DFT results

## Si5C3 (I-42m)
BEEF-vdW results
atomic volume: 13 Å³/atom

## Hf3ZrMn2GaSb2 (Amm2)
DFT-HSE06 results
remark: not the ground state
atomic volume: 21 Å³/atom

## TiWRu3Ni3 (P-4m2)
DFT-r2SCAN results
atomic volume: 13 Å³/atom

## Ba3LaAg4 (P4/mmm)
MACE-MPA-0 (machine-learned potential) results
atomic volume: 33 Å³/atom

## Ni5Si (C2/m)
DFT-PBEsol results
atomic volume: 10 Å³/atom

## BaHBrCl (Pm)
DFT-r2SCAN results
atomic volume: 27 Å³/atom

## Ba2GeNAs (P21/m)
DFT-HSE06 results
atomic volume: 27 Å³/atom

## LaYO2Te (I4mm)
MACE-MPA-0 (machine-learned potential) results
atomic volume: 21 Å³/atom

## ScInSe2 (R-3m)
DFT-HSE06 results
atomic volume: 26 Å³/atom

## CrIr2Zn (P4/mmm)
PET-OMat-S (machine-learned potential) results
atomic volume: 14 Å³/atom

## Ba8S7O (P-3m1)
DFT-HSE06 results
atomic volume: 31 Å³/atom

## LaAuS2 (Pmma)
DFT-HSE06 results
atomic volume: 25 Å³/atom